Calculated properties

According to GGA-PBEsol, Ga3AlP2Sb2 (P3m1) (remark: without LO-TO splitting) has a maximum zone-center phonon frequency (no LO-TO splitting) of 417 1/cm.
At the PET-OMat-S (machine-learned potential) level, Co2SnGe (P21/c) (remark: without LO-TO splitting) shows a maximum zone-center phonon frequency (no LO-TO splitting) of 292 1/cm.
According to SevenNet-l3i5 (machine-learned potential), Mg3IrCu2 (P-3m1) (remark: without LO-TO splitting) has a maximum zone-center phonon frequency (no LO-TO splitting) of 296 1/cm.
According to GGA-PBEsol, Pd7SnP2 (Fmmm) (remark: doubtful: it relaxed to a cell whose proportions differ from the given one's by over 8%; without LO-TO splitting) has a maximum zone-center phonon frequency (no LO-TO splitting) of 323 1/cm.
At the GGA-PBEsol level, SrAg2Bi2 (P4/nmm) (remark: without LO-TO splitting) shows a maximum zone-center phonon frequency (no LO-TO splitting) of 156 1/cm.
At the PET-OMat-S (machine-learned potential) level, Y2CuAl3 (P3m1) (remark: without LO-TO splitting) shows a maximum zone-center phonon frequency (no LO-TO splitting) of 360 1/cm.
According to GGA-PBEsol, TiSiC2 (Pmc21) (remark: without LO-TO splitting) has a maximum zone-center phonon frequency (no LO-TO splitting) of 837 1/cm.
According to MACE-MPA-0 (machine-learned potential), YNbN2O (Pmc21) (remark: without LO-TO splitting) has a maximum zone-center phonon frequency (no LO-TO splitting) of 687 1/cm.
According to SevenNet-l3i5 (machine-learned potential), CrCuAl (P4/nmm) (remark: without LO-TO splitting) has a maximum zone-center phonon frequency (no LO-TO splitting) of 372 1/cm.
At the MACE-MPA-0 (machine-learned potential) level, Mg3TaPd4 (P4/mmm) (remark: without LO-TO splitting) shows a maximum zone-center phonon frequency (no LO-TO splitting) of 270 1/cm.
At the EAM (force field) level, Mg4Pt2PdAg (R-3m) (remark: without LO-TO splitting) shows a maximum zone-center phonon frequency (no LO-TO splitting) of 297 1/cm.
At the GGA-PBEsol level, LaIrGe2Si (I4mm) (remark: without LO-TO splitting) shows a maximum zone-center phonon frequency (no LO-TO splitting) of 384 1/cm.